First-principles data

DFT-HSE06 gives tetragonal Mo₅Si₃ (No. 140) (cell and coordinates from the r²SCAN meta-GGA) a ballistic conductance per area (across the (001) plane) of 0.390 ×10¹⁵ S/m², a ballistic conductance per area (across the (100) plane) of 0.461 ×10¹⁵ S/m², a ballistic conductance per area (across the (110) plane) of 0.429 ×10¹⁵ S/m², a ballistic conductance per area (across the (101) plane) of 0.412 ×10¹⁵ S/m² and a ballistic conductance per area (across the (111) plane) of 0.419 ×10¹⁵ S/m².

r²SCAN + SOC gives YZnSn (P63/mmc) (r2SCAN structure) a ballistic conductance per area (across the (0001) plane) of 0.0925 ×10¹⁵ S/m², a ballistic conductance per area (across the (10-10) plane) of 0.145 ×10¹⁵ S/m², a ballistic conductance per area (across the (11-20) plane) of 0.145 ×10¹⁵ S/m² and a ballistic conductance per area (across the (10-11) plane) of 0.145 ×10¹⁵ S/m².

DFT-r2SCAN gives LiSr2Ge3 (Fddd) (r2SCAN structure, axes a < b < c) (remark: its Fermi surface is small, so slight doping could change this greatly) a ballistic conductance per area (across the (111) plane) of 0.0431 ×10¹⁵ S/m².

DFT-HSE06 gives the titanium copper silicide TiCuSi (No. 62) (at the r2SCAN equilibrium geometry, lattice constants ordered b < a < c) a ballistic conductance per area (across the (111) plane) of 0.377 ×10¹⁵ S/m².